Calculated properties

[r2SCAN with HSE06 band edges] crystalline W3VN4 on an a-ZrO2 substrate, interfacial oxygen 2 nm⁻² (remark: a learned potential made the glass; doubtful): φ_Bp = 3.932 eV
[r2SCAN with hybrid band edges] amorphous Ta0.9Al0.1O2.4 on GaN (remark: a learned potential made the glass): VBO (barrier for holes) = 1.278 eV
[r2SCAN with HSE06 band edges] crystalline Ta3YN4 on an a-Al2O3 substrate, interfacial oxygen 7 nm⁻² (remark: a learned potential made the glass; doubtful): φ_Bp = 3.462 eV
[r2SCAN with hybrid band edges] amorphous Ti0.8Sc0.2O1.38N0.35 on GaN (remark: a learned potential made the glass): VBO (barrier for holes) = -0.039 eV
[r2SCAN with hybrid band edges] a-Al0.6La0.4O1.5 in contact with GaN (remark: a learned potential made the glass): VBO (barrier for holes) = 0.948 eV
[r2SCAN with HSE06 band edges] Ca3Fe on an a-HfO2 substrate (remark: a learned potential made the glass; doubtful): φ_Bp = 4.549 eV
[r2SCAN with HSE06 band edges] PdZr on an a-ZrO2 substrate (remark: a learned potential made the glass; doubtful): φ_Bp = 4.096 eV
[r2SCAN with HSE06 band edges] crystalline NbZr on an a-Al2O3 substrate, interfacial oxygen 7 nm⁻² (remark: a learned potential made the glass; doubtful): φ_Bp = 5.127 eV
[r2SCAN with HSE06 band edges] largely disordered AgRe on amorphous ZrO2 with 7 O/nm² between them (remark: a learned potential made the glass; doubtful): φ_Bp = 2.651 eV
[r2SCAN with HSE06 band edges] crystalline Cr3Ni on amorphous Al2O3 with 7 O/nm² between them (remark: a learned potential made the glass; doubtful): φ_Bp = 3.799 eV
[r2SCAN with HSE06 band edges] crystalline PtW on an a-Al2O3 substrate, interfacial oxygen 2 nm⁻² (remark: a learned potential made the glass; doubtful): φ_Bp = 3.601 eV
[r2SCAN with HSE06 band edges] Al3In on amorphous SiO2 (remark: a learned potential made the glass; doubtful): φ_Bp = 5.206 eV
[r2SCAN with HSE06 band edges] Fe3Zr on an a-Al2O3 substrate (remark: a learned potential made the glass; doubtful): φ_Bp = 4.544 eV
[r2SCAN with hybrid band edges] a-Al0.8B0.2O1.5 in contact with 4H-SiC (remark: a learned potential made the glass): VBO (barrier for holes) = 3.17 eV
[r2SCAN with HSE06 band edges] HfIr on an a-Al2O3 substrate (remark: a learned potential made the glass; doubtful): φ_Bp = 4.278 eV
[r2SCAN with hybrid band edges] a-Sc0.5Y0.5O1.09N0.27 in contact with GaN (remark: a learned potential made the glass): VBO (barrier for holes) = -0.096 eV